aqueous [Cu(CH4N2O)(H2O)2]⁺, distorted T-shaped, singlet, ligand bound by 1 carbonyl O; ligand, in any protonation state: urea
functional: ωB97M-V/SMD//B3LYP-D4 with no outer waters
Wiberg bond order from Cu to the ligand's carbonyl O: 0.22
minimum copper–water Wiberg bond index: 0.06
highest Wiberg bond index (WBI) between Cu and a coordinated water molecule: 0.17